Calculated properties

| formula | case | theory | remark | core-level Ga 2p binding-energy shift (relative to its element's mean in the defect-free film) [eV] |
|---|---|---|---|---|
| amorphous InGaZnO₄ cooled from the melt at 3 K/ps | Ga atom (neighbours O at 1.87, 1.90 and 1.92 Å; H at 1.53 Å; nearest metal Ga at 2.96 Å; 1.53 Å from the defect) at an O vacancy holding one H (charge -1; as H on metal; the missing O was bonded to 3 Ga; nearest metals Ga at 1.9 Å, Ga at 2.4 Å, Ga at 2.5 Å, Ga at 2.7 Å and Zn at 3.4 Å) | r2SCAN ΔSCF | not checked against measurements; a learned potential made the glass; it may ionize in a larger cell; metals trap two of the electrons, and in HSE06 such forms are almost never as stable as charge +1; without the cell's charged background, about 0.2 eV higher per unit of positive charge | 0.09 |